Calculations on Ba2SrBiO6 in P21/c with r2SCAN yield a density of states at the Fermi energy including spin-orbit interaction of 0.44 per eV per atom.

Calculations on ScHfRuGa intermetallic in P4mm with r2SCAN yield a reflectivity (450 nm) of 53 %, a reflectivity (550 nm) of 54 %, a reflectivity (633 nm) of 56 % and a reflectivity (650 nm) of 58 %.

With r2SCAN, we obtain for the cesium rubidium rhodium fluoride Cs2RbRhF6 in Fm-3m a ⟨q_Bader⟩(Cs) of 0.93 e, a ⟨q_Bader⟩(Rb) of 0.90 e, a ⟨q_Bader⟩(Rh) of 1.65 e and a ⟨q_Bader⟩(F) of -0.73 e.

Calculations on the scandium tin oxide Sc6Sn2O in P-3m1 with r2SCAN yield a Re(ε) at 633 nm of 4.8 and a dielectric loss factor ε″ at 633 nm wavelength of 16.

With r2SCAN, we obtain for TiAl3 in P63/mmc a reflectivity (450 nm) of 53 %, a reflectivity (550 nm) of 51 %, a reflectivity (633 nm) of 54 % and a reflectivity (650 nm) of 55 %.

Calculations on the strontium silver antimonide Sr2AgSb in Fm-3m with r²SCAN+rVV10 yield a ΔE_f of -0.80 eV/atom.

Calculations on MgNbNi2 intermetallic in P4/mmm with r2SCAN yield a shortest Mg–Ni distance of 2.64 Å and a shortest Nb–Ni distance of 2.67 Å.

With r2SCAN, we obtain for Cu3SbS2 in C2/m a ⟨q_Bader⟩(Cu) of 0.40 e, a ⟨q_Bader⟩(Sb) of 0.41 e and a ⟨q_Bader⟩(S) of -0.81 e.

Calculations on Ra6Se5S in C2/m with r²SCAN+rVV10 yield a shortest Ra–S distance of 3.33 Å and a shortest Ra–Se distance of 3.38 Å.

With r2SCAN, we obtain for AuP in Imma a ⟨q_Bader⟩(Au) of -0.08 e and a ⟨q_Bader⟩(P) of 0.08 e.

Calculations on the barium nickel technetium oxide Ba2NiTcO6 in R-3m with r²SCAN+U shifted to the HSE06 gap yield an ordinary-ray index of refraction at a wavelength of 589 nm of 1.84 and a n_c(589 nm) of 2.07.

With r2SCAN, we obtain for neptunium-237 Mössbauer spectra of calcium yttrium neptunium nitride Ca2Y3NpN6 in C2/m a chemical isomer shift of neptunium with respect to NpAl2 of -30 mm/s.

With r2SCAN, we obtain for the rubidium barium osmium oxide RbBa2OsO5 in Immm a ΔE_f of -2.13 eV/atom.

Calculations on BaCdS2 in Pnma with r²SCAN+rVV10 yield a zz component of the Ba electric-field-gradient tensor in its principal axis system of 4.13 ×10²¹ V/m², a η of the EFG at Ba of 0.55, a magnitude of e²qQ/h at the Ba site of 23.6 MHz, a frequency of the uppermost Ba NQR line of 12.4 MHz, a zz component of the Cd electric-field-gradient tensor in its principal axis system of 11.9 ×10²¹ V/m² and a η of the EFG at Cd of 0.47.

With r2SCAN, we obtain for Sc4Pd3Pt in R-3m an interband ε_2 averaged over 800–2500 nm of 13.

With r²SCAN+rVV10, we obtain for C11H15N3O6 in P-1 a volume per atom of 8.7 Å^3/atom.